Simulation summary

CoPtO2 (R-3m) by PBEsol + Boltzmann transport (remark: the same calculation in r2SCAN missed its lab check; may not be converged) -> electrical resistivity due to phonon scattering at 295 K, current along a 2.55 μΩ-cm, phonon-limited electrical resistivity along c at 295 K 2110 μΩ-cm, ρph,avg at 295 K (average over directions) 3.83 μΩ-cm
the aqueous half-reaction [TiO2Cl(OH)]²⁻ + H2O + H⁺ + e⁻ ⇌ [TiCl(OH)4]²⁻ by PBE0-D3(BJ)/SMD//B3LYP-D4 with no outer waters (remark: the same calculation in ωB97M-V/SMD missed its lab check; the method's mean absolute error on like measurements is 0.38 V) -> standard electrode potential vs SHE -0.26 V
a shorted capacitor of tetragonal (P4mm) PbTiO3 (001) between Fe(001) electrodes, 17 cation planes thick, ending in TiO2, bcc Fe strained to fit the film, abrupt single-domain model, planes counted from the interface that the polarization points away from by r2SCAN+rVV10 (remark: not checked against measurements) -> out-of-plane polar shift between the cation and anion sublattices at cation layer 13 0.30 Å, out-of-plane polar shift between the cation and anion sublattices at cation layer 14 0.37 Å, out-of-plane polar shift between the cation and anion sublattices at cation layer 15 0.26 Å, out-of-plane polar shift between the cation and anion sublattices at cation layer 16 0.32 Å, out-of-plane polar shift between the cation and anion sublattices at cation layer 17 0.16 Å
hydroxylated α-Al2O3(0001), with 15.3 bridging OH per nm², reaction O-H* + O-Al(OH)2* → (O)2Al(OH)* + H2O (condensation; following O-H* + AlMe3 → O-AlMe2* + CH4 and then O-AlMe2* + H2O → O-AlMe(OH)* + CH4 and then O-AlMe(OH)* + H2O → O-Al(OH)2* + CH4; the grafted Al is bonded to one O and one OH of the surface), cell area 1.37 nm² by HSE06-D3(BJ)//r2SCAN+rVV10 -> energy of the slab's lowest unoccupied state relative to the vacuum level after reaction and removal of any gas-phase product -0.89 eV
OsAl (Pm-3m, #221), Fe diffusing by the vacancy mechanism, substitutional on the Al site, paired with an Al vacancy, chemical potentials limited by the elemental phases or spontaneous vacancy formation, competing compounds neglected by r2SCAN (remark: this method missed its lab check; diffusion in real samples may be far faster) -> activation energy for diffusion including vacancy formation in the osmium-rich limit 7.01 eV, activation energy for diffusion including vacancy formation in the aluminum-rich limit 7.90 eV
reaction ZrCl4* + Al* → ZrCl3* + AlCl* on Al-terminated D023-ZrAl3(110) by r2SCAN+rVV10//rev-vdW-DF2 (remark: the same calculation in rev-vdW-DF2 missed its lab check; the saddle is only one stage's, and another may be higher; the barrier may be too low, as DFT didn't follow the whole path; DFT didn't follow the whole path) -> reaction barrier referenced to the separately adsorbed reactants 1.14 eV
a shorted capacitor of polar (Pca21) Hf0.5Zr0.5O2 (001) between Mo(110) electrodes, 8 cation planes thick, ordered alloy, bcc Mo strained to fit the film, abrupt single-domain model, polarization counted from cubic fluorite, with 1/2 O removed and 1/2 N added for each outermost cation at its top interface, polarized toward the top interface by TASK on r2SCAN+rVV10 geometries (remark: not checked against measurements) -> through-thickness electric field in the film (positive along P, negative against it) -0.9 MV/cm
Ti2CN (I41/amd, #141), Ir diffusing by the vacancy mechanism, atomically ordered alloy, impurity substituting for titanium and paired with a vacant titanium site by r2SCAN (remark: not checked against measurements; activation energies built on it missed their lab check) -> activation energy for migration in three dimensions 4.11 eV, highest saddle-point energy for solute jumps, relative to the most stable solute–vacancy pair 2.99 eV
Nb4N3 (I4/mmm, #139), La diffusing by the vacancy mechanism, Nb-site substitutional–vacancy pair, vacancy also on the Nb site by PBEsol on r2SCAN geometries (remark: not checked against measurements; activation energies built on it missed their lab check) -> barrier to migration parallel to the (001) plane 3.41 eV, upper bound on the migration barrier for three-dimensional diffusion 4.70 eV, highest saddle-point energy for solute jumps, relative to the most stable solute–vacancy pair 3.20 eV
rhombohedral Bi2Se3, Hf on the Bi site, dopant-favourable growth limit, (Δμ_Hf, Δμ_Bi) = (-3.17, 0) eV with respect to the elements by r2SCAN+rVV10 with HSE06 band edges (remark: not checked against measurements) -> formation energy (charge +1, Fermi level at VBM) -0.29 eV, formation energy for EF in the middle of the band gap 0.11 eV
zinc-blende SiGe, vacancy–C defect pair (V_Si–C_Si), an ordered alloy, charge +1, Cs symmetry, local vibrational mode: the 3rd highest of 3 by r2SCAN (remark: the cell may be too small; may depend on the cell's size and k-points) -> proportion of the vibrational mode's kinetic energy localised on the carbon of the defect 0.91, mode KE fraction on one Ge (2.13 Å from defect C) 0.03, angle between ⟨111⟩ and the displacement of the defect C atom 6 deg
gaseous InBr3(C2H4), name: tribromo(ethylene)indium by PBE0-D3(BJ)//ωB97X-D3(BJ) (remark: not checked against measurements; another form is lower in this method) -> adiabatic electron affinity (optimised anion fragmented but still loosely held together) 2.06 eV, vertical electron detachment energy of the weakly bound anionic fragment complex 3.36 eV
cleavage of AlCl3* into AlCl2* and Cl* on NiAl(110) with Al/Ni termination and 3.0 preadsorbed EtCp per nm², supercell area of 1.64 nm² by harmonic transition-state theory on optB88-vdW//rev-vdW-DF2 (remark: the same calculation in rev-vdW-DF2 missed its lab check on clean surfaces' barriers; may be too fast, as any rise to the separated fragments isn't counted) -> log10(kf/s⁻¹) at 200 °C 7.0, log10(kf/s⁻¹) at 300 °C 8.0, log10(kf/s⁻¹) at 400 °C 8.7
single Al interstitial in densified amorphous SiO2, in charge state 0, mean value across supercells by r2SCAN (remark: the glass is a bond-switching model) -> Bader charge of Al at the migration saddle point 1.21 e, Al nearest-neighbor distance at the top of the migration barrier 1.96 Å, deformation energy of the glass at the diffusion transition state 4.90 eV
a-InGaO (In:Ga = 1:5), O atom (bonded to 3 Ga at 1.84 to 1.97 Å), defect-free, melt-quenched sample 8 by HSE06 on r2SCAN geometries (remark: such values missed their lab check; a learned potential made the glass) -> C_Q (e²qQ/h) of ¹⁷O 7.21 MHz
amorphous HfO2 surface with F at an areal density of 6.7 atoms/nm², Cl atom (in ClF; bonded to F) of reacted ClF3 (split into ClF2 (on Hf) and F (on Hf)), surface concentration Γ = 0.84 nm⁻² by r2SCAN ΔSCF on r2SCAN+rVV10 geometries (remark: its lab check passed, but had no case like this; one small patch, and a learned potential made the glass; the surface is metastable, as it has a lower form; other products may be lower; less sure, as electrons probably drifted into a level that the hole pulls down) -> Cl 2p3/2 BE (vs. E_vac of the adsorbate-free surface, one-point calibration to experiment) 206.26 eV